According to DFT (r2SCAN), a Zn atom (bonded to 4 O at 1.91 to 2.11 Å) in low-density amorphous InGaZnO₄ (4.75 g/cm³) (defect-free, quenched sample 7) (remark: such values missed their lab check; a learned potential made the glass) has a ⁶⁷Zn NQCC (C_Q) of 21.0 MHz and a quadrupolar asymmetry parameter η_Q of 0.76.
According to r²SCAN+rVV10 with PBEsol's Born charges and ε∞, rs-MgO (16-f.u. supercell, 2 Mg replaced with Be) (one quasi-random cell, (111) film at -1% biaxial strain, space group P1, pseudocubic axes a ≤ b ≤ c, single domain at 0 K and fixed strain) (remark: this method missed its lab check; r2SCAN+rVV10 misses the rise in permittivity seen in real (Be,Mg)O films) has a mean static dielectric constant ε_0 of 9.53, a static out-of-plane permittivity of 9.30, a static κ along the a axis of 9.26, a static dielectric tensor component ε_bb of 9.32 and a static permittivity ε_c of 10.0.
According to RPBE-D3//r²SCAN+rVV10, SiMe(OMe)3 adsorbed on α-cristobalite SiO2(101) with 4.9 single silanols per nm² (coverage 0.61 per nm², intact) (remark: the same calculation in r2SCAN+rVV10 missed its lab check) has an adsorption energy E_ads (negative = exothermic) of -0.94 eV.
According to B3LYP-D4/C-PCM with no outer waters, [Cu(H₃SiO₄)(H₂O)] in water (linear, singlet, ligand bound by 1 O, protonated at O ×3; ligand, in any protonation state: silicate) has a max. harmonic vib. freq. of 3824 cm^-1.
According to r²SCAN+rVV10, O/NiAl(110) with 4.3 O atoms nm⁻² adsorbed on the originally clean surface (0.92 nm² cell) has an average Bader charge, before surface modification, on surface Al atoms that receive 2 added O of 1.51 e, a Q_Bader (mean, after modification) of surface Al bonded to 2 added O of 2.15 e, an average backbond length to Ni before the modification for surface Al bound to 2 of the added O (intact backbonds only) of 2.508 Å and an average length of the unbroken Al–Ni back bonds after surface modification, for surface Al atoms with 2 added O attached of 2.659 Å.
According to LAK on r²SCAN geometries, an O atom (bonded to 2 In and 2 Zn; 3.05 Å from the defect) at an O vacancy (charge 0; the missing O was bonded to 1 In, 1 Ga and 2 Zn; nearest metals Ga at 1.7 Å, In at 1.9 Å, Zn at 2.0 Å, Zn at 2.6 Å and Ga at 2.8 Å) in amorphous InGaZnO_x (In/Ga/Zn molar ratio 2/1/3) (remark: such values missed their lab check; a learned potential made the glass; it may ionize in a larger cell) has a NQCC C_Q for ¹⁷O of 3.06 MHz.
According to LAK on r²SCAN geometries, an O atom (bonded to 2 In and 1 Ga; 3.89 Å from the defect) at an O vacancy holding one H (charge -1; as H on metal; the missing O was bonded to 3 In and 1 Ga; nearest metals Ga at 2.0 Å, In at 2.3 Å, In at 2.3 Å, In at 2.8 Å and Zn at 3.5 Å) in amorphous In-Ga-Zn oxide (In:Ga:Zn = 3:2:1) (remark: such values missed their lab check; a learned potential made the glass; it may ionize in a larger cell; metals trap two of the electrons, and in HSE06 such forms are almost never as stable as charge +1; includes a lasting rearrangement of the glass) has a NQCC C_Q for ¹⁷O of 4.38 MHz.
According to B2GP-PLYP-D3(BJ)//ωB97X-D3(BJ), ion-pair production in the gas phase (e + RuBr₄ → RuBr₃⁺ + Br⁻ + e) (remark: not checked against measurements; a ground state's spin is unsure) has a thermodynamic threshold (T = 0 K) of 8.03 eV.